DFT results

orthorhombic LiMg2InSe4 in No. 31 by r2SCAN+rVV10 -> Li–Se nearest-neighbor distance 2.53 Å, Mg–Se nearest-neighbor distance 2.56 Å, In–Se nearest-neighbor distance 2.59 Å
spinel NiCo2S4 by r2SCAN -> Ni–S nearest-neighbor distance 2.16 Å, Co–S nearest-neighbor distance 2.24 Å
orthorhombic CaNb2O6 in No. 60 by r2SCAN -> Nb–O nearest-neighbor distance 1.78 Å, Ca–O nearest-neighbor distance 2.35 Å
triclinic ordered ReTe0.5Se0.5S in No. 2 by r2SCAN+rVV10 -> Re–S nearest-neighbor distance 2.30 Å, Re–Se nearest-neighbor distance 2.49 Å, Re–Te nearest-neighbor distance 2.75 Å
tetragonal SrFeP in No. 129 by r2SCAN+rVV10 -> Fe–P nearest-neighbor distance 2.30 Å, Sr–P nearest-neighbor distance 3.10 Å
rhombohedral In2ZrI6 in No. 148 by r2SCAN+rVV10 -> Zr–I nearest-neighbor distance 2.87 Å, In–I nearest-neighbor distance 3.39 Å
Ba4PtTi2O10 in Cmce by r2SCAN -> Ti–O nearest-neighbor distance 1.78 Å, Pt–O nearest-neighbor distance 2.03 Å, Ba–O nearest-neighbor distance 2.68 Å
cubic BaFeO3 in Pm-3m by r2SCAN+U -> Fe–O nearest-neighbor distance 1.98 Å, Ba–O nearest-neighbor distance 2.80 Å
orthorhombic Hf6C4As in No. 63 by r2SCAN -> Hf–C nearest-neighbor distance 2.21 Å, Hf–As nearest-neighbor distance 2.65 Å
tetragonal Ba2Ag2NiO2Se2 in No. 139 by r2SCAN -> Ni–O nearest-neighbor distance 2.11 Å, Ba–O nearest-neighbor distance 2.72 Å, Ag–Se nearest-neighbor distance 2.76 Å
monoclinic Ta2PdTe7 in No. 12 by r2SCAN+rVV10 -> Ta–Te nearest-neighbor distance 2.67 Å, Pd–Te nearest-neighbor distance 2.70 Å
monoclinic MnTaS4 in No. 10 by r2SCAN+rVV10 -> Mn–S nearest-neighbor distance 2.40 Å, Ta–S nearest-neighbor distance 2.41 Å
Zr5C4N in R-3m by r2SCAN -> Zr–C nearest-neighbor distance 2.29 Å, Zr–N nearest-neighbor distance 2.36 Å
rhombohedral Ba4S3 in No. 166 by r2SCAN+rVV10 -> Ba–S nearest-neighbor distance 3.13 Å
triclinic SrGeO3 in No. 2 by r2SCAN -> Ge–O nearest-neighbor distance 1.71 Å, Sr–O nearest-neighbor distance 2.43 Å
Ni5AsTe2 in I4/mmm by r2SCAN+rVV10 -> Ni–As nearest-neighbor distance 2.45 Å, Ni–Ni nearest-neighbor distance 2.45 Å, Ni–Te nearest-neighbor distance 2.49 Å